1. FeMn₂NiO₆ in R3: r2SCAN crystallographic density D_x 5.53 g/cm3, decomposition energy ΔE_d (compound minus competing phases) 19 meV atom⁻¹, E_coh 5.08 eV atom⁻¹
2. Ni₂Co₃Y in P6/mmm: r2SCAN crystallographic density D_x 7.78 g/cm3, decomposition energy ΔE_d (compound minus competing phases) 47 meV atom⁻¹, E_coh 4.75 eV atom⁻¹, DOS at the Fermi level 0.90 per eV per atom
3. Pb₂BaTeO₈ in C2/m: r2SCAN crystallographic density D_x 6.56 g/cm3, decomposition energy ΔE_d (compound minus competing phases) 128 meV atom⁻¹, E_coh 4.07 eV atom⁻¹
4. Tc₂BiNaO₆ in R3: r2SCAN+rVV10 crystallographic density D_x 7.33 g/cm3, decomposition energy ΔE_d (compound minus competing phases) 17 meV atom⁻¹, E_coh 5.06 eV atom⁻¹
5. BaCa2P2 in P-3m1: r2SCAN crystallographic density D_x 3.00 g/cm3, decomposition energy ΔE_d (compound minus competing phases) -39 meV atom⁻¹, E_coh 3.95 eV atom⁻¹
6. Mg₂Li₇F₁₁ in P1: r2SCAN crystallographic density D_x 2.76 g/cm3, decomposition energy ΔE_d (compound minus competing phases) 38 meV atom⁻¹, E_coh 4.54 eV atom⁻¹
7. ordered HgI₀.₅Cl₀.₅ in P3m1: r2SCAN+rVV10 crystallographic density D_x 7.28 g/cm3, decomposition energy ΔE_d (compound minus competing phases) 88 meV atom⁻¹, E_coh 1.49 eV atom⁻¹
8. YbPdAs in P63/mmc: r2SCAN crystallographic density D_x 9.65 g/cm3, E_coh 4.15 eV atom⁻¹, DOS at the Fermi level 1.482 per eV per atom
9. K4Na2Os2O11 in P4mm: r2SCAN crystallographic density D_x 4.42 g/cm3, decomposition energy ΔE_d (compound minus competing phases) -15 meV atom⁻¹, E_coh 4.33 eV atom⁻¹
10. BaCuSn3 in I4mm: PBE crystallographic density D_x 6.71 g/cm3, decomposition energy ΔE_d (compound minus competing phases) -20 meV atom⁻¹, E_coh 3.38 eV atom⁻¹, DOS at the Fermi level 0.29 per eV per atom
11. CrInZn₂Te₄ in P3̄m1: r2SCAN+rVV10 crystallographic density D_x 5.97 g/cm3, decomposition energy ΔE_d (compound minus competing phases) 76 meV atom⁻¹, E_coh 2.87 eV atom⁻¹, DOS at the Fermi level 0.16 per eV per atom
12. Ni₃SiAs₅ in P2/m: r2SCAN crystallographic density D_x 6.71 g/cm3, E_coh 3.90 eV atom⁻¹, DOS at the Fermi level 0.284 per eV per atom
13. ZnRbP in P6₃/mmc: PBE crystallographic density D_x 3.74 g/cm3, decomposition energy ΔE_d (compound minus competing phases) -83 meV atom⁻¹, E_coh 2.22 eV atom⁻¹
14. HfB₁₂ in Fm3̄m: r2SCAN crystallographic density D_x 5.11 g/cm3, decomposition energy ΔE_d (compound minus competing phases) 52 meV atom⁻¹, E_coh 6.40 eV atom⁻¹, DOS at the Fermi level 0.10 per eV per atom
15. FeVO3 in R3c: r2SCAN crystallographic density D_x 5.17 g/cm3, decomposition energy ΔE_d (compound minus competing phases) 21 meV atom⁻¹, E_coh 5.74 eV atom⁻¹, DOS at the Fermi level 0.25 per eV per atom
16. TiKCs₂F₆ in Immm: r2SCAN+U crystallographic density D_x 4.11 g/cm3, decomposition energy ΔE_d (compound minus competing phases) -47 meV atom⁻¹